one-shot HSE06 on r²SCAN+rVV10 orbitals and geometries predicts that a free-standing (001) slab of monoclinic (P21/c) HfO$_{2}$ with 6 cation layers (1 O replaced by 2 F apiece on each surface per 26 Å² cell) (remark: not checked against measurements) has a surface energy per unit area (mean of both faces, relative to the crystal and free HF and H2O at 0 K) of -0.01 J m⁻², an excess energy over the bulk monoclinic (P21/c) polymorph and free HF and H$_{2}$O molecules at 0 K of -4.1 meV per cation, a ΔE$_{rxn}$ per O exchanged for 2 F (clean-slab reference, HF consumed, H$_{2}$O formed, negative if favored) of -2.685 eV and an ionisation energy change ΔIE from the bare film (bulk band-edge reference, two-face average) of -0.10 eV.
PBEsol on r²SCAN+rVV10 geometries gives a free-standing (210) film of 5 cation layers cut from antipolar orthorhombic (Pbca) ZrO2 (indexed on a 10.1 × 5.3 × 5.1 Å cell, bare) (remark: not checked against measurements) a surface energy per unit area (mean of both faces) of 1.62 J m⁻², an excess energy over the monoclinic bulk crystal (space group P21/c) of 792.4 meV per cation, a total energy of the corresponding bulk phase relative to the bulk m-phase (P21/c) of 41.0 meV per cation and an absolute value of the vacuum-level discontinuity across the film of 0.11 eV.
one-shot HSE06 on r²SCAN+rVV10 orbitals and geometries predicts that a free-standing (010) film of 6 cation layers cut from monoclinic (P21/c) Hf0.5Zr0.5O2 (Hf and Zr in alternate planes, with 1 × (O replaced by 2 Cl) on each face per 27 Å² cell) (remark: not checked against measurements) has a surface energy per unit area (mean of both faces, relative to the crystal and free HCl and H2O at 0 K) of 1.08 J m⁻², an excess energy over the bulk monoclinic (P21/c) polymorph and free HCl and H$_{2}$O molecules at 0 K of 297.5 meV per cation, a ΔE$_{rxn}$ per O exchanged for 2 Cl (clean-slab reference, HCl consumed, H$_{2}$O formed, negative if favored) of -0.463 eV and an ionisation energy change ΔIE from the bare film (bulk band-edge reference, two-face average) of 0.20 eV.